Ni3Zn3Ge (space group R-3m) by DFT (r2SCAN) => reflectance (λ = 450 nm) 39 %, reflectance (λ = 550 nm) 59 %, reflectance (λ = 633 nm) 60 %, reflectance (λ = 650 nm) 61 %
Ir₂CaSb₂ (space group P4/nmm, tetragonal) by DFT (r2SCAN) => reflectance (λ = 450 nm) 37 %, reflectance (λ = 550 nm) 46 %, reflectance (λ = 633 nm) 56 %, reflectance (λ = 650 nm) 56 %